formula, symmetry, case, theory, result, experiment
layered perovskite Sr2MoO4, I4/mmm, uniaxial strain ε = -1.2% along [100], DFT-PBEsol, cell length c 12.89 Å; mass per unit volume 5.799 g/cm3; average nearest-neighbor distance ⟨dNN⟩ 2.116 Å; shortest Mo–X distance (X in the first shell) 1.916 Å; longest Mo–neighbour distance in the first coordination sphere 2.105 Å; mean lateral strain ε_lat 0.261 %, "unstrained Sr2MoO4 (K2MgF4 type, I4/mmm): a = 3.92, c = 12.84 Å"
KLiH2S2, P-4m2, pressure: 8 GPa, PBE+D3(BJ), mean atomic volume 14.5 A^3/atom, -
NaH2P3O9, P-1, -, SevenNet-l3i5 (machine-learned potential), mean atomic volume 11.2 A^3/atom, -
stannite silver zinc tin sulfide, -, -, DFT-PBEsol, ΔE (vs. I-4 phase) 18.10 meV/atom, -
InGaP2, P3m1, "(0001) biaxial strain, ε = +1.6%", HSE06@PBE, calculated Eg^dir 1.225 eV, "unstrained Ga0.5In0.5P (alloy, F-43m): band gap 1.9 eV (298 K, direct, disordered, lattice-matched to GaAs, spectroscopic ellipsometry)"
MgSn5O6, P4mm, -, vdW-DF-cx, hole eff. mass (directional harmonic avg.) 1.486 m_0, -
V5GeSi2, I4/mcm, -, DFT-PBE, length of lattice vector a 6.232 Å; cell length c 11.12 Å, -
disilicon dinitride oxide, Cmc21, -, HSEsol, calculated Eg^dir 6.467 eV, -